Calculated properties

3C-SiC, cobalt-for-silicon substitution, defect charge of +1 by HSE06 hybrid DFT (remark: from a small supercell, whose images affect the defect strongly) -> nearest-neighbor Co–C distance (4 C atoms) 1.87 Å, radial force constant k_r between Co and each of its 4 nearest C neighbours 9.2 eV/Å²
diamond (C), substitutional cobalt impurity, defect charge of +1 by DFT (PBEsol) (remark: from a small supercell, whose images affect the defect strongly) -> nearest-neighbor Co–C distance (4 C atoms) 1.73 Å, radial force constant k_r between Co and each of its 4 nearest C neighbours 25.3 eV/Å²